Computed values

With r2SCAN, we obtain for Ti2Cu3 on AlGaSb2(001) an energy per unit interface area of 0.33 J/m2.
Calculations on iron trigallide (FeGa3) [P42/mnm] (on the r2SCAN structure) with G0W0@PBE yield a computed smallest valence-to-conduction band separation at the same k-point of 0.74 eV.
With r²SCAN+rVV10 shifted to the HSE06 gap, we obtain for RbS3 [P-1] a direct absorption coefficient at 589 nm of 26 per μm.
With r²SCAN+rVV10, we obtain for the 197Au Mössbauer spectrum of AuSr5As2O [Cmc21] a gold quadrupole splitting Δ of 2.81 mm/s, a principal component of the electric field gradient at the gold site of 26.2 ×10²¹ V/m² and an EFG asymmetry parameter η at the Au site of 0.26.
Calculations on CsK2ScP2O8 [P-3m1] (at 300 K) with r2SCAN yield a lattice thermal conductivity (κl) along [100] of 2.0 W/(m K), a lattice thermal conductivity along the b axis of 2.0 W/(m K) and a κph ∥ c of 0.99 W/(m K).
With r2SCAN, we obtain for AuKH [C2/m] a magnitude of e²qQ/h at the Au site of 1199 MHz and a position of the highest-frequency peak in the gold NQR spectrum of 600 MHz.
With r²SCAN with HSE06 band edges, we obtain for a Tm_Mg center in TaMg2N3 [C2/m] (site 4g at 0 0.34 0, in the growth that favours it most) (remark: further charges may be stable) a defect formation energy with EF halfway between the VBM and CBM of -0.49 eV.
Calculations on HfZrCo2Ir2Zn2 [P-4m2] with r2SCAN yield a principal component of the electric field gradient at the iridium site of 2.11 ×10²¹ V/m², an EFG asymmetry parameter η at the Ir site of 0.78, a magnitude of e²qQ/h at the Ir site of 41.7 MHz and a position of the highest-frequency peak in the iridium NQR spectrum of 22.8 MHz.
With r2SCAN, we obtain for Pt2RuZr [P4/mmm] a principal component of the electric field gradient at the zirconium site of 0.07 ×10²¹ V/m², an EFG asymmetry parameter η at the Zr site of 0.00, a magnitude of e²qQ/h at the Zr site of 0.294 MHz, a position of the highest-frequency peak in the zirconium NQR spectrum of 0.088 MHz and a principal component of the electric field gradient at the ruthenium site of -3.48 ×10²¹ V/m².
Calculations on holes in KCuO [I4/mmm] with HSE06+SOC yield a 300 K Seebeck coefficient when doped to 1e+18 carriers per cubic centimeter of 652 uV/K, a 300 K Seebeck coefficient when doped to 1e+19 carriers per cubic centimeter of 455 uV/K, a 300 K Seebeck coefficient when doped to 1e+20 carriers per cubic centimeter of 273 uV/K and a 300 K Seebeck coefficient when doped to 1e+21 carriers per cubic centimeter of 142 uV/K.
Calculations on electrons in cubic perovskite CsCaBr3 [Pm-3m] with HSE06+SOC yield a max. power factor/τ (T = 300 K) of 9.0 ×10¹⁰ W/(m K² s) and a max. power factor/τ (T = 900 K) of 61 ×10¹⁰ W/(m K² s).
With r2SCAN, we obtain for AuPt3Ba2Ge4 [P-4m2] a magnitude of e²qQ/h at the Au site of 131 MHz and a position of the highest-frequency peak in the gold NQR spectrum of 65.4 MHz.
Calculations on Mn2Zr3Mg [P4/mmm] with r²SCAN+SOC yield a magnetocrystalline anisotropy energy per unit volume of -0.0074 MJ/m³ and a magneto-crystalline anisotropy energy E_MCA of -0.0028 meV per magnetic atom.
Calculations on OsNa3N2 [P21/c] with r2SCAN yield a principal component of the electric field gradient at the osmium site of 14.1 ×10²¹ V/m², an EFG asymmetry parameter η at the Os site of 0.84, a magnitude of e²qQ/h at the Os site of 294 MHz and a position of the highest-frequency peak in the osmium NQR spectrum of 163 MHz.
With r²SCAN with HSE06 band edges, we obtain for a vanadium substitutional on magnesium in MgZn2As2O8 [P21/c] (remark: further charges may be stable) a zero-phonon line for electron capture in charge state +2 of 3.09 eV, a relaxation energy for electron capture in charge state +2 of 1.05 eV, a mean phonon energy of the q → q − 1 electron-capture transition with q = +2 of 84 meV, a PL peak position for radiative electron capture by the +2 charge state of 2.04 eV and an emission bandwidth at 300 K for electron capture by a center of charge +2 of 0.72 eV.
With r2SCAN, we obtain for Rb3V5O14 [P31m] (at 300 K) a lattice thermal conductivity including grain-boundary scattering (100 nm grains) of 1.1 W/(m K) and a heat-capacity-weighted phonon–phonon linewidth in per cent of frequency of 4.7.
With HSE06+SOC, we obtain for electrons in Al2Zn2S5 [P21] a 900 K Seebeck coefficient when doped to 1e+21 carriers per cubic centimeter of -116 uV/K.
Calculations on Cu on Mg's site in MgO [Fm-3m] (in the growth that favours it most) with r²SCAN with HSE06 band edges yield a defect formation energy with EF halfway between the VBM and CBM of 0.59 eV.
Calculations on CuPd6Ni [C2/m] with r2SCAN yield an avg. Bader vol. (Ni) of 11.1 Å3, an avg. Bader vol. (Pd) of 15.1 Å3 and an avg. Bader vol. (Cu) of 11.3 Å3.
With r2SCAN, we obtain for AuSc2C [P63/mmc] a magnitude of e²qQ/h at the Au site of 43.5 MHz and a position of the highest-frequency peak in the gold NQR spectrum of 21.7 MHz.
Calculations on the 197Au Mössbauer spectrum of AuCuS4 [P21/m] with r2SCAN yield a gold quadrupole splitting Δ of 2.66 mm/s, a principal component of the electric field gradient at the gold site of 25.0 ×10²¹ V/m² and an EFG asymmetry parameter η at the Au site of 0.18.
With r²SCAN+SOC, we obtain for Zr4MnIr3 [I4/mmm] an orbital moment μL of Zr for spins parallel to the c axis of -0.022 μ_B, an orbital moment μL of Mn for spins parallel to the c axis of 0.026 μ_B and an orbital moment μL of Zr for spins parallel to the a axis of -0.024 μ_B.
Calculations on a V_Ac center in AcSF [P4/nmm] with r²SCAN with HSE06 band edges (remark: further charges may be stable) yield a trap level Et − Ev (+/3+) of 0.46 eV and a trap depth Ec − Et (+/3+) of 2.46 eV.
With r²SCAN+U+rVV10 shifted to the HSE06 gap, we obtain for InMnCs2Cl6 [R-3m] a refractive index at 589 nm of 1.33.